First-principles data

- tetragonal yttrium dicarbide, Si-for-C substitution, on 1 of 16 sublattice sites: r2SCAN+rVV10 substitution energy 1.9 eV
- La2BiTe (I41/amd): LDA theoretical VBM–CBM gap 0.0 eV
- CaLaCo$_{4}$As$_{4}$ (No. 123): PBEsol magnetic moment 0.3 μ_B/atom
- Zr$_{2}$CuAl$_{5}$ (No. 55), Ta-for-Zr substitution, on 1 of 8 sublattice sites: LDA DOS within ~0.4 eV of E$_{F}$ 0.279 states/eV per atom